Calculated properties

SevenNet-l3i5 (machine-learned potential) predicts that Mg2Ni3Ga (space group R-3m) has an energy of formation of -0.37 eV/atom.